Computed values

DFT (r2SCAN) gives Eu1 O6 Sb1 Sn1 [P312] (at a temperature of 300 K) a lattice thermal conductivity (a) of 9.8 W/(m K), a lattice thermal conductivity (b) of 9.8 W/(m K) and a lattice thermal conductivity (c) of 7.4 W/(m K).
DFT (r2SCAN) gives beta-potassium carbonate (remark: has imaginary modes) a most imaginary phonon frequency of -34 cm-1, a highest phonon frequency of 1513 cm-1 and a highest longitudinal phonon frequency at gamma of 1513 cm-1.
DFT (r2SCAN) gives Mg1 O6 Sc2 Sn1 [R3] a highest phonon frequency of 718 cm-1, a highest longitudinal phonon frequency at gamma of 718 cm-1, a mean phonon frequency of 373 cm-1, a Debye temperature of the mean phonon frequency of 716 K, a widest phonon gap of 13 cm-1 and a zero point energy of 69.4 meV/atom.
DFT (r2SCAN) predicts that magnesium zirconate [R-3] has an isochoric specific heat at 298 K of 0.581 J/(g K).
DFT (r2SCAN) gives tetragonal tungsten trioxide [P4/ncc] a mean electronic permittivity of 5.89. When WO3 (P21/c) is measured, the electronic permittivity is 5 (300 K).
DFT (r2SCAN) gives dichromium nitride [P-31m] a mean linear thermal expansion (1000 K) of 11.8 ppm/K and a mean linear thermal expansion (1300 K) of 12.1 ppm/K.
r2SCAN and r2SCAN+rVV10 predicts that Ga1 S1 Se1 [P1] has a refractive indices for light polarised (at θ = 46° from z and φ = 40° from x) of 2.373, a refractive indices for light polarised (at θ = 83° from z and φ = 137° from x) of 2.489 and a refractive indices for light polarised (at θ = 45° from z and φ = −127° from x) of 2.993.
r2SCAN+U+rVV10 predicts that manganese tetrafluoride [P21/c] has a rms displacement along one axis at 0 K (Mn) of 0.041 Å and a rms displacement along one axis at 0 K (F) of 0.064 Å.